DFT results

SrThO3 in R3c
functional: r2SCAN, at 0 K, by one route
spontaneous polarization Ps: 36.6 μC cm⁻²

Li2Mg9HfW4O24 in R3
functional: r2SCAN+U, at 0 K, by one route
spontaneous polarization Ps: 72.5 μC cm⁻²